DFT results

| Formula | Symmetry | System | Method | Remark | Result |
|---|---|---|---|---|---|
| V3Zn3Al | P63/m | (0001) surface, 4.3 Å film | PBEsol | - | specific surface energy 1.76 J m-2 |
| trigonal TiMo₃Ga₂C₂ | No. 156 | Nb_Mo center (site 2 of 3), sublattice concentration 1/12 | PBEsol | - | substitution energy E_sub -0.83 eV |
| trigonal MgCdZnSe₃ | No. 156 | As_Se center (next to 1 Cd and 3 Mg), sublattice concentration 1/12 | LDA | doubtful: it includes the strain energy of another functional's geometry | substitution energy E_sub 2.49 eV |
| tetragonal Ti₃GaC | No. 127 | - | MACE-MPA-0 (machine-learned potential) | - | heat of formation -0.65 eV per atom |
| MgMn2P2O8F2 | P-1 | Sn substituting for P, 1 in 4 | HSE06 | - | a 5.123 angstrom; b-axis length 5.581 angstrom; c-axis length 7.077 angstrom; average distance from the dopant site to its 4 nearest neighbors 1.952 angstrom; per-atom volume change ΔV/V_0 1.839 % |
| wolframite-type ScTaO4 | P2/c | Br substituting for O (next to 2 Sc and 1 Ta), 1 in 16 | optB88-vdW | - | net spin magnetization integrated over the cell 1 μB |
| AgOF | - | (010) film, about 10 Å thick (on the ordered crystal's own axes) | PBEsol | doubtful: the cell's symmetry or starting geometry may have kept it from a lower structure | ionisation energy 5.66 eV |
| HfP2O6ClF | P3m1 | - | SCAN+rVV10 | doubtful | electron effective mass 1.04 m₀ |
| tetragonal BaNiGa₃(100) surface | No. 107 | 8.8 Å slab | r2SCAN+rVV10 | doubtful: it includes the strain energy of another functional's geometry | specific surface energy 0.98 J m-2 |
| monoclinic Pb₂CdSeTe₂ | No. 12 | - | HISS | - | calculated bandgap energy 0.83 eV |
| tetragonal ordered Mg₀.₂Hg₀.₄Zn₀.₄Te | No. 119 | Au_Mg center, sublattice concentration 1/5 | HSE06 | doubtful: it includes the strain energy of another functional's geometry | substitution energy E_sub 2.75 eV |
| triclinic GeSi₁₂C₃ | No. 1 | neutral V_Si center (site 9 of 12), 32 atoms/cell | LDA | - | density of states within about 0.4 eV of the Fermi energy 0.182 states/eV per atom |